DFT results

Formula & Case & Theory & Remark & Molecular adsorption energy (negative if bound) [eV] \\
\hline
amorphous SiO2 with 4.1 OH per nm² & tris(acetylacetonato)ruthenium adsorbed on a full inhibitor layer of (dimethylamino)trimethylsilane (bound by SiMe3(NMe2) + H* → SiC3H9* + C2H7N; 2.8 per nm²), 1.45 nm² cell & r2SCAN+rVV10 & not checked against measurements; crowded by its periodic images; one patch of a glass that a learned potential made; the slab has a lower form & -0.86 \\